Computed values

At the PBEsol level, a (010) slab of SiO₂ (space group Pna2₁, no. 33) (7.0 Å thin film) shows an E_surf of 2.02 J m⁻². Experiment gives SiO2 (amorphous) a mean surface energy of 0.259 J/m² (296 K, surface in air, HF solution calorimetry).
According to PBE0@PBE, a neutral As-on-Al antisite in wurtzite AlAs (space group P6₃mc, no. 186) (36 atoms per supercell) has a theoretical widest gap in the density of states around EF of 1.860 eV and a theoretical ε(lowest unoccupied) − ε(highest occupied) of 1.860 eV. In experiments on undoped AlAs (F-43m), the band gap is 2.2 eV (298 K).
At the PBEsol level, a (100) slab of CePt₂Si₂ (space group P4/nmm, no. 129) (8.4 Å thin film) shows a mean nearest-neighbour distance of 2.521 Å, a separation of the film's two opposite outermost atomic planes of 6.558 Å and a minimum nearest-neighbour distance of 2.359 Å.
At the PBEsol level, the (100) surface of orthorhombic MgGeN2 (space group Pna21) (13.7 Å film) shows a mean nearest-neighbour distance of 1.875 Å, a separation of the film's two opposite outermost atomic planes of 12.11 Å and a minimum nearest-neighbour distance of 1.755 Å.
According to r²SCAN, a (100) slab of ThGe₂ (space group Cmmm, no. 65) (4.0 Å thin film) has a mean nearest-neighbour distance of 2.713 Å, a separation of the film's two opposite outermost atomic planes of 4.456 Å and a minimum nearest-neighbour distance of 2.477 Å.
At the PBE+D3(BJ) level, As substituting for C in Ti2CO2 (space group I-4m2) (1 in 5) shows a substitution energy of -1.22 eV.
At the HSE06@PBE level, Ga3AlN4 (space group C2/m) shows a theoretical widest gap in the density of states around EF of 2.109 eV and a theoretical ε(lowest unoccupied) − ε(highest occupied) of 2.109 eV. Experiment gives Al0.25Ga0.75N (alloy) an optical gap of 4.2 eV (film, nanostructure, 10 K, approximate absorption edge, waveguide layer in GaN quantum dot heterostructure, photoluminescence excitation).
According to PBE+D3(BJ), an isolated sheet of Ge₂CO₂ (space group I4̄m2, no. 119) (4-layer-thick film) has an ionization energy of 7.57 eV.
According to PBEsol, IrO₂ (space group P4₂/mnm, no. 136) has a near-Fermi-level density of states (DOS, window half-width ≈ 0.4 eV) of 0.483 states/eV per atom.
According to PBE+D3(BJ), a Se atom occupying a S lattice site (site 3 of 4) in MoReS₄ (space group P1̄, no. 2) (on 1 of 16 sublattice sites) has a substitution energy of 0.43 eV.
At the PBEsol level, a (100) slab of Co₂InSb (space group P2₁, no. 4) (4.9 Å thin film) shows a workfunction of 4.37 eV.
According to PBE, LuNbO4 (space group P21) (remark: without LO-TO splitting) has a top zone-centre optical mode of 742 cm^-1.
At the r²SCAN level, a neutral Os vacancy (6-fold site) in ZrOs2 (space group P63/mmc) (36-atom cell, Os-rich) (remark: doubtful: it includes the strain energy of another functional's geometry) shows a formation energy of 3.09 eV.
According to revTPSS, a neutral Li interstitial defect in Ge₅Si (space group Cm, no. 8) (biaxially strained by +1.5% in the (112̄0) plane ({110} in cubic notation), cell of 24 atoms) has a theoretical ε(lowest unoccupied) − ε(highest occupied) of 0.000 eV.
At the PET-OMat-S (machine-learned potential) level, a (010) slab of HfMoSi (space group Pnma, no. 62) (5.2 Å thin film) shows an E_surf of 2.57 J m⁻².
At the PBEsol level, the (11-20) surface of S (space group Pm-3m) (16.0 Å film) shows an E_surf of 0.37 J m⁻².